Computed values

- CaBiGaO4 (Cmcm): r2SCAN meta-GGA electron occupation of the 6s subshell per bismuth atom 1.7, occupied Bi 6s band centre relative to the VBM -8.75 eV, electron occupation of the 6p subshell per bismuth atom 1.3, occupied Bi 6p band centre relative to the VBM -3.90 eV, electron occupation of the 4s subshell per gallium atom 0.5, occupied Ga 4s band centre relative to the VBM -5.82 eV
- WMoB2 (I-4m2): r2SCAN meta-GGA nearest-neighbour B–B distance 1.88 Å, Mo–B nearest-neighbor distance 2.31 Å, W–B nearest-neighbor distance 2.32 Å